Simulation summary

Si3H8* dissociation to SiH3SiH2SiH2* + H* over Si-terminated TiSi(210) (lattice constants b < c < a); rev-vdW-DF2 (remark: not checked against measurements; an adsorbate has partly split); ΔE of reaction with adsorbates at infinite separation -0.33 eV
reaction Mo(N(CH3)2)4* → Mo(N(CH3)2)3* + N(CH3)2* on Mo(111); rev-vdW-DF2; dTS(Mo-N), breaking bond 2.57 Å; rigid-slab imaginary frequency at the first-order saddle point, given as a positive number 88 cm^-1; total net Bader charge of the adsorbed species in the TS geometry -0.79 e; zero-point energy correction to the forward activation energy -0.01 eV
fragmentation of adsorbed Co(CO)3 into Co(CO)2 and CO adspecies on Si-terminated CoSi2(111); harmonic transition-state theory on rev-vdW-DF2 (remark: this method missed its lab check on barriers; no saddle, as the path falls straight to the products); lg(k_fwd/s⁻¹) at 200 °C 9.8; lg(k_fwd/s⁻¹) at 300 °C 10.2; lg(k_fwd/s⁻¹) at 400 °C 10.4; log10(k_rev/s⁻¹) at 300 °C, per site at unit coverages 1.4
an isolated pair of neutral Rb and Mo atoms, lowest electronic state found, spin-unrestricted; scalar-relativistic LDA (remark: unlike r2SCAN's); twice the total spin projection (2S_z) at 1.2 Å 1; twice the total spin projection (2S_z) at 2 Å 3
gas-phase dissociative ionization e⁻ + Si(NH2)(OMe)2 → Si(OMe)2⁺ + NH2 + 2 e⁻; B2GP-PLYP-D3(BJ)//ωB97X-D3(BJ) (remark: not checked against measurements); thermodynamic energy threshold E_thr at 0 K 10.87 eV
m-ZrO2, point defect Re_Zr, spin magnetic moments of 1 and 0 μB in charge states -4 and -5, respectively; HISS (remark: one charge is never the lowest (negative U); an unsure charge correction; this method missed its lab check); charge-state transition level (4-/5-) referenced to the VBM 5.66 eV; charge-state transition level (4-/5-) under the CBM 0.48 eV
bond scission of adsorbed CHCO that gives CHC* and O* on iridium (111); rev-vdW-DF2 (remark: not checked against measurements); ΔE of reaction with adsorbates at infinite separation 0.66 eV
reduced-density amorphous InGaZnO4 (ρ = 4.75 g cm⁻³), 13 O atoms (those within 4 Å of the defect) at an O vacancy holding one H (charge -1; as H on metal; the missing O was bonded to 1 In, 1 Ga and 1 Zn; nearest metals Zn at 1.6 Å, Ga at 2.0 Å, In at 2.5 Å, Ga at 3.2 Å and Zn at 3.7 Å); DFT-r2SCAN (remark: not checked against measurements; a learned potential made the glass; metals trap two of the electrons, and in HSE06 such forms are almost never as stable as charge +1; without the cell's charged background, about 0.2 eV higher per unit of positive charge); average initial-state O 1s BE shift vs. the same atoms in the defect-free cell -0.39 eV
Si, point defect B_i, spin magnetic moments of 0 and 1 μB in charge states +1 and 0, respectively; r2SCAN + one-dimensional multiphonon theory with HSE06 coupling (remark: one charge is never the lowest (negative U); from an extrapolated curve; other routes probably dominate; such values missed their lab check badly, and real capture can be far faster); σn(T = 300 K) for direct multiphonon capture of an electron at a defect of charge +1 4.4e-16 cm²
an isolated pair of neutral Cu and Cs atoms, lowest electronic state found, head-on collision, by centre-of-mass energy; scalar-relativistic r2SCAN (remark: not checked against measurements); apsis of the collision at 1 eV 1.997 Å; apsis of the collision at 3 eV 1.853 Å; apsis of the collision at 10 eV 1.623 Å; apsis of the collision at 30 eV 1.377 Å; apsis of the collision at 100 eV 1.103 Å; apsis of the collision at 300 eV 0.876 Å
α-cristobalite SiO2(101) with 4.9 single silanols per nm², band of the antisymmetric C-H stretch of CH3 bonded to Si (4 modes per cell) at the reacting site after the step O-H* + SiMe2(NMe2)2 → O-SiMe2(NMe2)* + HNMe2, 1.6 nm² cell; DFT-PBEsol (remark: such values missed their lab check in r2SCAN+rVV10; the product may have lower forms); harmonic vibrational frequency (intensity-weighted average) 3039 cm^-1
amorphous In2O3 (a-In2O3), O atom (of a hydroxyl; neighbours In at 2.31 Å (which has 6 O), In at 2.32 Å (6 O), In at 2.49 Å (6 O); H at 0.970 Å; 0.97 Å from the defect) at interstitial H (charge -1; as a hydroxyl; nearest metals In at 2.6 Å, In at 2.7 Å, In at 2.7 Å, In at 2.8 Å and In at 2.9 Å); LAK ΔSCF on r2SCAN geometries (remark: a learned potential made the glass; it may ionize in a larger cell; metals trap two of the electrons, and in HSE06 such forms are almost never as stable as charge +1; without the cell's charged background, about 0.2 eV higher per unit of positive charge); O 1s XPS binding energy shift vs. the mean over O atoms in the defect-free film 1.51 eV